compound & space group & case & lab value & functional & remark & result \\
\hline
AlBN2(11-20) surface & P3m1, No. 156 & 4.3 Å thick & - & DFT-PBEsol & - & mean NN distance 1.576 Å; film thickness t from the outermost nuclear positions 3.074 Å; separation of the closest pair of atoms 1.430 Å \\
barium aluminum tantalate & P4/mmm, No. 123 & neutral tantalum vacancy, periodic cell with 40 atoms & - & DFT-PBE & - & total spin magnetic moment of the cell 5 μ_B; maximum site-projected spin moment 0.459 μ_B \\
ordered Ba0.5Ca0.5Mo0.5W0.5O4 & I-4, No. 82 & - & - & DFT-PBE & doubtful & mh* (harmonic average over directions) 2.555 m_e \\
WMoGe2Si2 & Amm2 & - & - & PET-OMat-S (machine-learned potential) & without LO-TO splitting & highest Γ-point phonon frequency 352 cm^-1 \\
In2Ga4ScAlO12 & P1, No. 1 & - & - & DFT-PBE & doubtful & mh* (harmonic average over directions) 3.721 m_e \\
PbSiCTe & R3m, No. 160 & - & - & RPBE & doubtful: it includes the strain energy of another functional's geometry & formation energy per atom 0.54 eV per atom \\
CoCu(11-20) surface & P-6m2, No. 187 & 7.4 Å thick & - & DFT-PBE & - & magnetic moment 0.84 μ_B/atom \\
HfSeTe & P3m1, No. 156 & - & - & PBE+D3(BJ) & - & DOS within ~0.4 eV of EF 0.223 states/eV per atom \\
LiSrSbS3 & P21/c, No. 14 & cobalt incorporated on the lithium sublattice, 1 out of 4 & - & DFT-PBE & - & total spin magnetic moment of the cell 2 μ_B; maximum site-projected spin moment 1.711 μ_B \\
Cd2HgS3 & Cmc21, No. 36 & - & - & PET-OMat-S+D3(BJ) (machine-learned potential) & - & cell volume per atom 25.5 A^3/atom \\
ordered Hf0.5Zr0.5O2 & Cmmm, No. 65 & - & - & DFT-PBE & - & cell volume per atom 12.9 A^3/atom \\
TaNbCo4 & F-43m & - & - & DFT-PBE & - & DOS within ~0.4 eV of EF 1.451 states/eV per atom; spin polarization around the Fermi energy -7.10 % \\
PtNiGa2 & P4/mmm, No. 123 & - & - & MACE-MPA-0 (machine-learned potential) & doubtful: it relaxed to a cell whose proportions differ from the given one's by over 8% & cell volume per atom 13.9 A^3/atom \\
fcc gold(1 1 1) surface & - & 9.5 Å thick & Au (Fm-3m): mean surface energy = 1.35 J/m² (solid-vapor interface) & DFT-PBE & doubtful: it includes the strain energy of another functional's geometry & specific surface energy 0.71 J m⁻² \\
fluorite-type Al2Cu(1 1 0) surface & Fm-3m, No. 225 & 6.1 Å thick & - & DFT-PBEsol & - & specific surface energy 1.43 J m⁻² \\
ordered InP0.75As0.25(0 1 0) surface & Cm, No. 8 & 6.3 Å thick & - & DFT-r2SCAN & - & electron affinity 4.13 eV \\